{"formula": "Ba4Mg4AsP3O2", "sg": "#38", "xc": "SevenNet-l3i5 (machine-learned potential)", "ω_max(Γ) of the simulation cell [cm^-1]": 298.6, "enthalpy of mixing ΔH_mix from the I4/mmm end members Ba2Mg2As2O and Ba2Mg2P2O [meV/atom]": -3.092}
{"formula": "tungsten difluoride dioxide", "case": "two-dimensional crystal", "xc": "PBEsol", "ω_max(Γ) of the simulation cell [cm^-1]": 947.5}
{"formula": "CdN6", "sg": "#5", "xc": "PET-OMAD-S (machine-learned potential)", "ω_max(Γ) of the simulation cell [cm^-1]": 2208}
{"formula": "ZnGaAlO4", "sg": "#74", "xc": "PBEsol", "ω_max(Γ) of the simulation cell [cm^-1]": 715.0}
{"formula": "CaMg3CuSe5", "sg": "#44", "xc": "PET-MAD-S 1.6 (machine-learned potential)", "ω_max(Γ) of the simulation cell [cm^-1]": 283.5}
{"formula": "AlGa3As3Sb", "sg": "#8", "xc": "MACE-MPA-0 (machine-learned potential)", "ω_max(Γ) of the simulation cell [cm^-1]": 318.9, "enthalpy of mixing ΔH_mix from the Pm end members Ga4As3Sb and Al4As3Sb [meV/atom]": -2.185}
{"formula": "Ca4PbGeO8", "sg": "Cmmm", "xc": "SevenNet-l3i5 (machine-learned potential)", "ω_max(Γ) of the simulation cell [cm^-1]": 757.1}
{"formula": "Co3IrAl2Ga2", "sg": "Pmmm", "xc": "HSE06", "remark": "doubtful", "ω_max(Γ) of the simulation cell [cm^-1]": 336.4}